DFT results

| Crystal | Space group | System | Method | Remark | Result |
|---|---|---|---|---|---|
| HCHO* → CH₂* + O* on Ru(0001) | - | - | optB88-vdW//rev-vdW-DF2 | the same calculation in rev-vdW-DF2 missed its lab check | activation barrier from the adsorbed reactant 0.82 eV; energy of the transition state relative to the gas-phase reactant -0.54 eV |
| amorphous In-Ga-Zn oxide (In:Ga:Zn = 3:1:1) | - | O atom (neighbours Zn at 1.89 Å (which has 3 O), Zn at 1.97 Å (4 O), Zn at 2.04 Å (4 O), Zn at 2.12 Å (4 O); 3.14 Å from the defect) at an O vacancy (charge +2; the missing O was bonded to 1 In and 3 Zn; nearest metals Zn at 2.2 Å, Zn at 2.6 Å, In at 2.7 Å, Zn at 2.7 Å and Zn at 3.3 Å) | r2SCAN with half a core hole | such values missed their lab check; a learned potential made the glass | shift of the onset of the O K-edge absorption (relative to the same atom without the defect) -0.44 eV; shift of the centroid of the O K-edge absorption (relative to the same atom without the defect) 0.09 eV |
| aqueous cleavage of the Al-O bond of Al(OH)2(H2O)-OSi(OH)3 (a cluster model of a silicate of Al) by NH2OH (by its O) | - | explicit solvation by 3 further H2O, 1 mol dm⁻³ etchant, mechanism in which the metal first coordinates the new ligand | PBE0-D3(BJ)/SMD//B3LYP-D4 | this method missed its lab check; the change with temperature is unreliable; the metal has fewer neighbors than in many solids, so may react far more easily than its film; the metal may hold too few waters; ωB97M-V's barriers on metals are below measured ones; forms with a further bridge, which can be much lower, were left out | log10 of the Eyring rate per bond in s⁻¹ (80 °C, 1 mol/L of etchant) 4.1 |
| W(CH3NCH2)(N(CH3)2) adsorbed on Si-terminated tetragonal WSi2(112) | - | - | optB88-vdW//rev-vdW-DF2 | the same calculation in rev-vdW-DF2 missed its lab check | formation energy (against W(s), CH4(g), NH3(g) and H2(g)) 2.13 eV |
| cubic Cu | Fm3̄m | interstitial boron at a coherent (111) twin boundary | r2SCAN | - | Bader charge of B (on the lowest site in the fault) -0.25 e; distance from B to its nearest atom (on the lowest site in the fault) 1.939 Å; Bader charge of B (far from the fault) -0.25 e; distance from B to its nearest atom (far from the fault) 1.941 Å; relaxation volume (far from the fault) 10.3 Å³ |
| β-Si3N4(0001) with 6.0 NH2 and 6.0 NH per nm² | - | Hf atom (in C2H11AlHfN3; bonded to 3 N, and to 4 N of the surface) of the adsorbed product of the step Hf-N-H* + AlMe3 → Hf-N-AlMe2* + CH4 (earlier: HfCl4 binds at N-H and loses Cl as HCl, then NH3 replaces the grafted group's Cl with NH2, releasing HCl (three times)), coverage 0.67 per nm² | PBEsol ΔSCF on r2SCAN+rVV10 geometries | its lab check passed, but had no case like this; its calibration, in a metal, may not carry over; the product may have lower forms; less sure for a transition metal in a compound | core-level Hf 4f7/2 binding energy (from the vacuum level of the adsorbate-free surface, calibrated to one measured line) 18.78 eV |
| Au_6 on clean tetragonal W₂N(001) (β-Mo₂N structure) | - | no reaction with the surface | RPBE | the same calculation in r2SCAN+rVV10 missed its lab check; the surface is metastable, as it has a lower form; the flat form isn't level | energy of the heaped or upright form less the flat-lying form 1.22 eV |
| Σ83 (119)[1-10] symmetric tilt grain boundary in rock-salt ZrN | - | - | PBEsol + Landauer transport | the same calculation in r2SCAN missed its lab check on pure metals' clean boundaries | specific resistance 1.67 fΩ m²; mean electron reflection probability 63.9 %; Landauer conductance per area 0.3836 ×10¹⁵ S/m² |
| cubic Mo | Im3̄m | suspended (100)-oriented film, 0.16 nm in thickness,, 1-atom-thick layer | PBEsol on rescaled r2SCAN geometries | the relaxation wasn't fully converged | largest atomic magnetic moment 2.76 μB; net sum of the atomic magnetic moments (per 1-atom cell) 2.76 μB |
| Si3≡Si• dangling bond near the SiO₂/Si(001) interface | - | 0.7 Å into the Si from interface 2, total charge 0, reaction: Si• + H2 → Si-H + H | HISS | one path at one site in one model; the released atom ends up bonded, not free; an end point may not be fully relaxed; more than one step, with one saddle converged; the same calculation in HSE06 missed its lab check | forward barrier 1.15 eV |
| amorphous indium-zinc oxide (2:1 In:Zn) | - | In atom (bonded to 6 O at 2.07 to 2.52 Å), sample 2, generated by quenching, no defect introduced | LAK on r2SCAN geometries | such values missed their lab check, which had only other elements; a learned potential made the glass | quadrupole coupling C_Q of ¹¹⁵In -275 MHz |
| fluorinated β-Ga2O3(010), with 11.6 F per nm² | - | reaction GaCl2* + F* + HCl(g) → GaCl3* + HF(g) at a top Ga atom (originally bonded to 3 F and 2 O), 1.37 nm² cell | HSE06-D3(BJ)//r2SCAN+rVV10 | not checked against measurements; a state may be metastable; the surface is metastable, as it has a lower form | reaction energy of the ligand's uptake 0.26 eV |
| splitting of the Ge-Ge bond by aqueous F⁻ in the Ge(GeH₃)F₂-GeH₃ cluster representing germanium | - | associative pathway, 3 additional explicit waters, etchant concentration 1 mol/L | PBE0-D3(BJ)/SMD//B3LYP-D4 | this method missed its lab check | Gibbs energy of the fourth transition state relative to the separated reactants (H transfer, 25 °C) 116.4 kJ/mol; Gibbs energy of the product complex relative to the separated reactants (25 °C) 8.1 kJ/mol |
| solid C9H27PSi3 (SMILES C[Si](C)(C)P([Si](C)(C)C)[Si](C)(C)C) | - | molecular solid, space group: P21/c, formula units per primitive cell: 4 | rev-vdW-DF2 | - | mean Si-P bond length 2.262 Å; mean Si-C bond length 1.886 Å; shortest intermolecular H-H contact 2.26 Å; shortest intermolecular C-H contact 2.91 Å; shortest intermolecular P-H contact 3.04 Å |
| H interstitial near the interface of coherent Si₀.₇₅Ge₀.₂₅ on Si(001) | - | 4.1 Å into Si from interface 1, 2 Si bonds at q = +1, 1 Si bonds at q = -1 | HISS | one site in one model; a metastable level in HSE06; the same calculation in HSE06 missed its lab check | transition level above valence band of Si0.75Ge0.25 (0/-1) 0.65 eV |
| polar o-phase (Pca21) HfO₂ (001) film with 3 layers of metal ions and vacuum on both sides | - | P_s along c, 1 × (OH⁻ on the + face, H⁺ on the − face) adsorbed per cell of area 26 Å² | r2SCAN on r2SCAN+rVV10 geometries | not checked against measurements | surface energy (mean of both faces, relative to the crystal and free H2O at 0 K) 1.35 J/m²; energy relative to the bulk monoclinic (P21/c) phase and free H2O at 0 K 798.9 meV per cation; energy of the crystal that it was cut from relative to the bulk monoclinic (P21/c) phase 61.7 meV per cation; energy change from the bare film (per pair of charges put on the faces, taking up H2O, negative if favorable) -3.549 eV |
| SiI2CH2CHCH2 adsorbed on Co/Si-terminated CoSi(100) | - | - | optB88-vdW//rev-vdW-DF2 | the same calculation in rev-vdW-DF2 missed its lab check; a pose with a barely broken bond is lower; some starts fell apart, so it may be short-lived | formation energy (against CH4(g), SiH4(g), HI(g) and H2(g)) -1.50 eV |
| gallium-doped ZrO₂ in the polar Pca2_1 phase, Ga on 6.25% of cation sites with compensating V_O on 1.56% of O sites | - | biaxially strained (+1%) (001) film, one Zr₃₀Ga₂O₆₃ special quasi-random supercell, monodomain state, direction 1 the long axis and direction 3 the polar axis, with P measured from fluorite | LDA | not checked against measurements | elastic constant C11 311 GPa; elastic constant C22 374 GPa; elastic constant C33 372 GPa; elastic constant C23 128 GPa; elastic constant C13 108 GPa; elastic constant C12 119 GPa |
| amorphous Al₂O₃ with 7.2 OH per 100 Å² of surface | - | reaction MoCl5 → MoCl4* + Cl* at a full inhibitor layer of CF3C2H4SH (bound by CF3C2H4SH + OH* → C3H4SF3* + H2O; 2.7 per nm²), surface cell area 1.11 nm² | r2SCAN+rVV10 | not checked against measurements; a product has no bond to the surface, and might desorb; a surface atom is drawn up, over an unknown barrier; one patch of a glass that a learned potential made; other bonds change too; the slab has a lower form | reaction energy (from the separated reactants to the adsorbed products) -1.72 eV |
| Al(111) with 0.9×10¹⁴ cm⁻² I adsorbed on the terrace | - | etch step *AlI2 + *I → AlI3(g) (the Al is an adatom, and takes I from the terrace), 1.10 nm² supercell | RPBE//r2SCAN+rVV10 | not checked against measurements; a higher saddle may lie on the way | activation barrier 0.06 eV; reverse barrier (from the adsorbed products) 0.21 eV; overall barrier (largest rise from any state to a later one, desorption included) 0.66 eV |
| lone tin atom on a free-standing one-layer 1H-NbS₂ membrane with one vacant S column (two S atoms missing) | - | - | rev-vdW-DF2 | not checked against measurements | barrier to pass through the sheet from where it lands 2.03 eV |
| orthorhombic TiSi₂ | Fddd | magnesium replacing silicon (Mg_Si) | optB86b-vdW on r2SCAN geometries | not checked against measurements | solution energy (against bulk Mg and bulk Si) 1.56 eV |
| a single Mo adatom on one layer of pseudomorphic Pt on Ir(111) | - | - | transition-state theory on PBEsol with r2SCAN+rVV10's prefactor | not checked against measurements; functionals disagree on its spin; the added element's arrangement is assumed | rate per path of hopping in the easiest direction (25 °C) 3.9e+08 s⁻¹; rate per path of hopping in the easiest direction (100 °C) 2.2e+09 s⁻¹; rate per path of hopping in the easiest direction (250 °C) 1.5e+10 s⁻¹; rate per path of hopping in the easiest direction (400 °C) 4.5e+10 s⁻¹ |
| tetragonal P42/nmc ZrO₂ with Zn substituting 3.12% of the cation sites and charge-compensating vacancies on 1.56% of the O sites | - | 0% biaxial strain relative to the polar phase's (001) plane, lowest-energy orientation for this phase, one Zr₃₁ZnO₆₃ SQS cell | r2SCAN+rVV10 | - | density 5.987 g/cm³; effective polar phonon frequency 205 cm-1 |
| amorphous InGaZnO4 of low density (5.24 g/cm³) | - | O atom (neighbours Ga at 1.84 Å (which has 4 O), Zn at 1.94 Å (4 O), In at 2.08 Å (5 O); 3.29 Å from the defect) at an O vacancy (charge 0; the missing O was bonded to 1 In, 1 Ga and 1 Zn; nearest metals Zn at 1.6 Å, Ga at 1.8 Å, In at 2.5 Å, Zn at 2.6 Å and In at 3.1 Å) | LAK with a full core hole on r2SCAN geometries | such values missed their lab check; a learned potential made the glass | shift of the onset of the O K-edge absorption (relative to the same atom without the defect) -0.25 eV; shift of the centroid of the O K-edge absorption (relative to the same atom without the defect) 0.14 eV |
| rock-salt MgO with 2 Be for Mg in 16 formula units | - | one quasi-random cell, (001) film clamped to the lattice of NbN, space group P1 | r2SCAN+rVV10 | not checked against measurements | share of O in the valence band edge 0.98; share of O in the conduction band edge 0.51; share of Mg in the conduction band edge 0.42; share of Be in the conduction band edge 0.07 |
| cubic diamond (C) | - | iridium substitutional (Ir_C), in the q = -1 charge state | r2SCAN | such values missed their lab check | initial-state C 1s binding-energy shift from the perfect crystal (one atom 1.8 Å from the defect's centre) -3.07 eV; initial-state C 1s binding-energy shift from the perfect crystal (mean over 3 atoms 1.9 Å from the defect's centre) -1.62 eV; initial-state C 1s binding-energy shift from the perfect crystal (mean over 3 atoms 2.4 Å from the defect's centre) -0.86 eV; initial-state C 1s binding-energy shift from the perfect crystal (mean over 6 atoms 2.6 Å from the defect's centre) -0.74 eV; initial-state C 1s binding-energy shift from the perfect crystal (mean over 3 atoms 2.8 Å from the defect's centre) -0.93 eV; initial-state C 1s binding-energy shift from the perfect crystal (one atom 3.7 Å from the defect's centre) -0.88 eV |
| elementary step Ni(PF₃)₄* → Ni(PF₃)₃* + PF₃* on the Ni/Si termination of NiSi(111) in the presence of 13.0 preadsorbed Si atoms/nm² | - | supercell area of 1.54 nm² | RPBE//rev-vdW-DF2 | the surface itself rearranges; the search may have missed a lower arrangement of the layer; the clean surface was searched harder than the layer; the clean surface's cell may differ in width; it binds differently on the clean surface | energy of the transition state less that on the clean surface, both relative to the gas -0.44 eV |
| gas-phase DEA process e⁻ + Zn(OH) → Zn + OH⁻ | - | - | B2GP-PLYP-D3(BJ)//ωB97X-D3(BJ) | not checked against measurements | thermochemical threshold energy at 0 K 0.06 eV |
| (110)-oriented silicon with hydrogen surface termination outside the reaction site | - | loss peak (mostly the Ge-H stretch of GeH bonded to Ge and two Si) in the infrared difference spectrum (after less before, reacting groups only, field normal to the surface, 20 cm-1 line width) of the step GeH3* → GeH* + H2(g) (at two bonded surface atoms (Ge-GeH3 and Ge-H)), 1.3 nm² surface cell | r2SCAN+rVV10 | not checked against measurements; this method's intensities are noisy on Si and Ge, and weak ones by twofold or more; the product may have lower forms | infrared intensity lost (per cell, as that of one line of the same height) 10 km/mol |
| GeO2 on Ge(111) | - | O atom (bonded to 2 Ge at 1.73 to 1.74 Å with an angle of 142°; 5.7 Å into the amorphous GeO2 from the interface) in a stack | HSE06 | one small model of the interface | intrinsic-atomic-orbital (IAO) charge of O (ground state) -0.83 e |
| tetragonal MoSi₂ | I4/mmm | C11b phase, tensile loading in the [100] direction with the other stresses relaxed, hydrostatic pressure fixed at 8 GPa, stress and strain measured from the hydrostatically loaded state | r2SCAN | - | stiffness of the softest long-wavelength acoustic wave (at 10% tensile strain) 121.9 GPa; stiffness of the softest long-wavelength acoustic wave (at 12.5% tensile strain) 100.7 GPa |